Crystal; Symmetry; System; Theory; Calculated widest band gap in the vicinity of the Fermi level [eV]; Calculated HOMO-LUMO gap [eV]; observed
CdS; #160; neutral V_S center (site 2 of 4), simulation box of 32 atoms; HSE06; 2.021; 2.021; undoped CdS (P63mc): band gap = 2.42 eV (bulk)